scheelite ZrGeO₄, temperature: 300 by DFT-r2SCAN => phonon thermal conductivity along the c axis at room temperature from r2SCAN Boltzmann transport calculations 9.42 W m⁻¹ K⁻¹